Simulation summary

compound, symmetry, case, method, HSE06 band gap before the G0W0 quasiparticle correction [eV]
LiCu3MnTeO6, C2, start: HSE06, DFT (HSE06), 1.97
Li4NbO5, P-1, start: HSE06, DFT (HSE06), 2.22
Ge2TcO6, P-31m, start: HSE06, DFT (HSE06), 2.75
Mn3MoO6, R3, start: HSE06, DFT (HSE06), 2.03